Computed values

Crystal & Space group & Case & Method & Remark & Result \\
\hline
wurtzite Zn$_{0.67}$Mg$_{0.33}$O(0001) film sandwiched between Al-terminated IrAl(001) electrodes under short-circuit conditions & - & 8 cation planes thick, ordered alloy with zigzag chains of the rarer cation, CsCl-type IrAl strained to fit the film, single domain, planes counted from the interface that the polarization points away from & r2SCAN+rVV10 & not checked against measurements; the electrode is strained by up to 6.2%; an interface reacted & average cation Bader charge in cation layer 1 1.28 e; average cation Bader charge in cation layer 2 1.39 e; average cation Bader charge in cation layer 3 1.40 e; average cation Bader charge in cation layer 4 1.40 e; average cation Bader charge in cation layer 5 1.40 e; average cation Bader charge in cation layer 6 1.40 e \\
zinc-blende CdTe & F-43m & Sb on Cd's site, with the pure elements as reservoirs & r2SCAN+rVV10 with HSE06 band edges & not checked against measurements & defect formation energy at mid-gap 1.96 eV; thermodynamically stable charge state at E$_F$ = E$_{VBM}$ + E$_g$/2 1 e \\